First-principles data

Task: estimate the DFT-PBEsol result for TaW₂Ga (P4/mmm, No. 123).
Answer: enthalpy of formation 0.08 eV atom⁻¹

Q: What does RPA@r²SCAN give for TaHfC2 (R3m) (remark: doubtful: it includes the strain energy of another functional's geometry)?
A: The enthalpy of formation is -0.63 eV atom⁻¹.

Q: What does AM05 give for Zr₂TaRu₆Al₃ (Cmmm, No. 65) (remark: doubtful: it includes the strain energy of another functional's geometry)?
A: The enthalpy of formation is -0.62 eV atom⁻¹.

Task: estimate the DFT-PBEsol result for BePbZnCdS₄ (I4̄, No. 82).
Answer: enthalpy of formation -0.67 eV atom⁻¹